r²SCAN+rVV10 gives the etch step (*O)3Si(OH) + HCl(g) → (*O)3SiCl + H2O(g) (HCl replacing OH) on amorphous SiO2 with 4.1 OH per nm² (at a site where one Si atom starts bonded to O at 1.60, O at 1.63, O at 1.64, O at 1.64 Å, 1.45 nm² cell) (remark: one patch of a glass that a learned potential made; one site of one small amorphous model; the surface is metastable, as it has a lower form) a r(Si-Cl) at the TS, bond formed of 2.57 Å, a r(O-H) at the TS, bond formed of 1.02 Å, a chlorine-hydrogen distance in the transition-state geometry, for the bond that breaks of 1.91 Å, a silicon-oxygen distance in the transition-state geometry, for the bond that breaks of 1.80 Å and a lower bound on the magnitude of the transition-state imaginary frequency of 172 cm-1.

r²SCAN+rVV10 predicts that the reaction Sc-O + H2O → Sc-OH + H-O of one molecule with one Sc-O bond in Sc$_2$O$_3$ in the amorphous state (at one 2.11 Å bond picked for a low transition state and for a low product, with the attacked Sc bonded to 6 O, and the leaving O to 4 Sc at angles of 101°, 104° and 113° to the bond, before the molecule comes) (remark: a learned potential made the glass) has a Bader charge on the attacked Sc atom of 2.05 e and a Bader effective charge of the departing O atom of -1.37 e.

transition-state theory on rev-vdW-DF2//r²SCAN+rVV10 predicts that the reaction NMe3 → C3H8N* + H* (by C-H scission; NMe3 = trimethylamine) on clean Ru(0001) (in-plane cell area 1.01 nm², pressure of the gas 10 Pa) (remark: this method missed its lab check on sticking probabilities; assumes that the H is carried off) has a log10 of net reaction events per site per second at 150 °C, disregarding competing reactions of 4.5, a log10 of net reaction events per site per second at 250 °C, disregarding competing reactions of 4.5, a log10 of net reaction events per site per second at 350 °C, disregarding competing reactions of 4.4 and a log10 of net reaction events per site per second at 450 °C, disregarding competing reactions of 4.3.

rev-vdW-DF2 predicts that atomic aluminum adsorbed on molybdenum (110) has a d$_{min}$(Al–Mo), adsorbate Al to surface Mo of 2.56 Å.